Calculated properties

Compound; Symmetry; Case; experiment; Method; Remark; Result
TiRh2Ge2; I4/mmm; (001) in-plane biaxial strain of +3%; -; PBEsol; -; "density of states within about 0.2 eV of the Fermi level 0.706 states/eV per atom; energy relative to the unstrained cell 21.38 meV/atom; mean in-plane stress, positive in tension 6.790 GPa"
Ge3SSe5; P3m1; in the Sn3SSe5 lattice; -; rVV10; -; density of states within about 0.2 eV of the Fermi level 0.537 states/eV per atom
Mo3In; Cmmm; -; -; HSE06; -; "density of states within about 0.2 eV of the Fermi level 0.495 states/eV per atom; mean Fermi velocity 5.724 10⁵ m/s"
ReB2-type OsB2; -; -; -; r2SCAN; -; "density of states within about 0.2 eV of the Fermi level 0.313 states/eV per atom; Drude plasma energy (mean over directions) 3.754 eV; Drude plasma energy (in the basal plane) 3.078 eV; Drude plasma energy (along c) 4.830 eV; resistivity times mean free path, ρλ (mean over directions) 15.71 10⁻¹⁶ Ω m²; resistivity times mean free path, ρλ (in the basal plane) 20.24 10⁻¹⁶ Ω m²"
VPt3; Pm-3m; +2% [111] uniaxial strain, lateral dimensions fixed; unstrained VPt3 (phase not stated): ordered moment = 1 μB (for V, 1.7 K, atomically ordered); MN15-L; -; "density of states within about 0.2 eV of the Fermi level 1.037 states/eV per atom; spin polarisation near the Fermi level 68.30 %; largest spin moment on one atom 2.080 μB"
Ca2LaSc; P4mm; in the Ca2LaY lattice; -; r2SCAN+D3(BJ); -; "density of states within about 0.2 eV of the Fermi level 1.268 states/eV per atom; mean Fermi velocity 1.384 10⁵ m/s"
Hf2S; P63/mmc; (10-10) in-plane biaxial strain of +1.2%; -; r2SCAN; doubtful; density of states within about 0.2 eV of the Fermi level 0.458 states/eV per atom
V3Mo2Ru; P4/mmm; -; -; LDA; -; density of states within about 0.2 eV of the Fermi level 0.716 states/eV per atom
BaNiBiO6; P312; -; -; PBEsol; -; "density of states within about 0.2 eV of the Fermi level 0.924 states/eV per atom; spin polarisation near the Fermi level -78.33 %; shear modulus (Hill average) 22.28 GPa; Young's modulus (Hill average) 61.57 GPa; elastic constant C11 143.7 GPa; elastic constant C12 109.6 GPa"
Ni4InSb; C2/m; on the lattice of Ni4AgSb; -; HSE06; doubtful: the k-mesh, or the interpolation on it, may be too coarse; density of states within about 0.2 eV of the Fermi level 0.390 states/eV per atom
MoRu2Ni; P-6m2; -; -; MS1; -; "density of states within about 0.2 eV of the Fermi level 1.215 states/eV per atom; mean Fermi velocity 3.274 10⁵ m/s"
W3MoN4; P3m1; -; -; vdW-DF2; -; density of states within about 0.2 eV of the Fermi level 0.619 states/eV per atom
PtIn2; Fm-3m; +4.5% shear strain between [110] and [001]; -; HSEsol; -; "density of states within about 0.2 eV of the Fermi level 0.324 states/eV per atom; mean Fermi velocity 13.23 10⁵ m/s; energy relative to the unstrained cell 6.259 meV/atom; shear stress 1.853 GPa"
TiCo2ZnGe2; P-3m1; in the ScCo2ZnGe2 lattice; -; HSE06; -; density of states within about 0.2 eV of the Fermi level 0.396 states/eV per atom
HfTaIn4; P4/mmm; ε_biax = +2% in the (001) plane, all other strains zero; -; PBEsol; -; "density of states within about 0.2 eV of the Fermi level 0.509 states/eV per atom; energy relative to the unstrained cell 10.99 meV/atom; mean in-plane stress, positive in tension 3.821 GPa"
TaGe; I41md; -; -; TM; -; "density of states within about 0.2 eV of the Fermi level 0.854 states/eV per atom; mean Fermi velocity 2.304 10⁵ m/s"